Calculated properties

compound  space group  case  functional  lattice thermal conductivity κL in the a direction [W m⁻¹ K⁻¹]  b-direction phonon thermal conductivity kph [W m⁻¹ K⁻¹]  LTC along the c-axis [W m⁻¹ K⁻¹]
Ru3Ba4NaO12  #186  at 300 K  DFT (r2SCAN)  2.2  2.2  1.4